First-principles data

r²SCAN gives Mn3Co20B6 [Fm-3m] a root-mean-square displacement of Mn along one axis at 298 K of 0.075 Å, a root-mean-square displacement of Co along one axis at 298 K of 0.065 Å and a root-mean-square displacement of B along one axis at 298 K of 0.076 Å. r2SCAN and r2SCAN+rVV10 gives Hg1 S1 Sn1 [P3m1, no. 156] a static dielectric constant κ of 12.6.